Computed values

According to r2SCAN+rVV10, a surface Rh atom (bonded to 9 Rh, and to O of the adsorbate; 0.1 Å above the adsorbate-free surface's top heavy atom) beside intact adsorbed HCOOH on clean (111) surface of rhodium (coverage = 1.01/nm2) (remark: at best metastable, as a reacted form is lower) has a shortest Rh-Rh bond distance of 2.70 angstrom, a d$_{max}$(Rh–Rh) of 2.72 angstrom and a distance from surface Rh to the bonded O atom of the adsorbate of 2.13 angstrom.